compound, symmetry, theory, (ρλ)_c [10⁻¹⁶ Ω m²]
Rh2In3, "P-3m1, #164", r2SCAN meta-GGA, 12.37